DFT results

Crystal & Symmetry & Case & Method & Remark & Result \\
\hline
Ba2TlPCl2 & P-6m2, hexagonal & -1.5% axial strain in the [1-100] direction & MACE-MPA-0 (machine-learned potential) & - & strain energy per atom 0.394 meV atom⁻¹; uniaxial stress (+ tensile, − compressive) -0.344 GPa \\
Lu6In2O (lutetium indium oxide) & Fm-3m, cubic & +2% biaxial (001) strain at constant perpendicular cell length & PET-MAD-S 1.6 (machine-learned potential) & - & strain energy per atom 8.200 meV atom⁻¹; average in-plane stress (tensile positive) 2.713 GPa \\
intermetallic Ti3MoRu3Co & P4mm, tetragonal & under biaxial strain of +1% in the (100) plane & HSE06 & doubtful & strain energy per atom 3.971 meV atom⁻¹; average in-plane stress (tensile positive) 4.404 GPa \\
TlSe-type InGaSe2 & - & +3.6% biaxial (001) strain at constant perpendicular cell length & GGA-PBEsol & - & strain energy per atom 12.27 meV atom⁻¹; average in-plane stress (tensile positive) 2.015 GPa \\